Within r²SCAN, Li incorporated on the Ni sublattice (next to 2 Cu and 6 Sn) in monoclinic Sn₄CuAuNi₂ in P2/m (1 in 8) is found to have a D(E) averaged from about 0.4 eV below to about 0.4 eV above E_F of 0.389 states/eV per atom. tetragonal GaAl₂PSb₂ in I4̄m2 was studied in GGA-PBEsol, where its electron effective mass equals 0.08 m0.